At the r2SCAN level, interstitial Mo in wurtzite GaN (P63mc) (net spin 0 μB at charge +4 and 1 μB at charge +3, in a metastable form at charge +3) (remark: a lower electronic state was found; this method missed its lab check) shows a transition level above valence band (+4/+3) of 0.50 eV and a transition level below conduction band (+4/+3) of 1.87 eV.
At the PBEsol level, the band of the O-H stretch of hydrogen-bonded OH bonded to two Al and Hf (2 modes per cell) at the reacting site before the step O-H* + O-HfCl3* → (O)2HfCl2* + HCl (earlier: HfCl4 binds at O-H and loses Cl as HCl) on surface-hydroxylated α-Al2O3(0001) with bridge-bonded OH at an areal density of 15.3 nm⁻² (A_cell = 1.4 nm²) (remark: such values missed their lab check in r2SCAN+rVV10) shows a harmonic wavenumber (intensity-weighted mean) of 3169 cm-1.
At the ωB97M-V/C-PCM//B3LYP-D4 level, HF2⁻-mediated Ge–O cleavage of Ge(OH)2F-OSiH3, a cluster model of oxidized SiGe, in aqueous solution (1 M etchant, 3 more waters treated explicitly, associative channel) (remark: this method missed its lab check) shows a Gibbs energy of the reactant complex relative to the separated reactants (25 °C) of 9.0 kJ/mol, a Gibbs energy of the first transition state relative to the separated reactants (Ge-F forms, 25 °C) of 8.9 kJ/mol, a Gibbs energy of the first intermediate relative to the separated reactants (adduct, 25 °C) of -21.9 kJ/mol, a Gibbs energy of the second transition state relative to the separated reactants (Ge-F forms and H transfer, 25 °C) of 13.9 kJ/mol, a Gibbs energy of the second intermediate relative to the separated reactants (adduct, 25 °C) of -1.0 kJ/mol and a Gibbs energy of the third intermediate relative to the separated reactants (adduct, 25 °C) of -16.2 kJ/mol.
According to HSE06+rVV10 on r²SCAN+rVV10 geometries, one Ru atom on free-standing monolayer 1H-WS2 with O in place of one S of the upper face (remark: the same calculation in r2SCAN+rVV10 missed its lab check) has a binding energy (at its deepest site, against the free atom, positive if bound) of 2.22 eV, an energy relative to the free atom (at the transition state for passing through) of 1.50 eV, an energy relative to an adatom on the pristine sheet (at its deepest site) of 0.01 eV and an energy relative to an adatom on the pristine sheet (at the transition state for passing through) of 3.73 eV.